Simulation summary

A neutral N vacancy (site 3 of 4) in KCN4HO5 (Cc) (24-atom cell) was studied in r²SCAN, where its M_tot per cell equals 1 μ_B and its max. atomic spin moment ms equals 0.438 μ_B.

The (111) surface of Hf3Si (Pm-3m) (7.3 Å film) was studied in GAM, where its electron work function equals 3.95 eV.

Cl substituting for O in TlSbO3 (R-3, #148) (1 out of 18) was studied in TASK, where its M_tot per cell equals 0.998 μ_B and its max. atomic spin moment ms equals 0.297 μ_B.

Within r²SCAN, La2Zn3Ge (Pmm2) is found to have a lattice parameter along the a axis of 4.232 Å, a cell length b of 4.331 Å and a cell parameter along the c axis of 7.677 Å.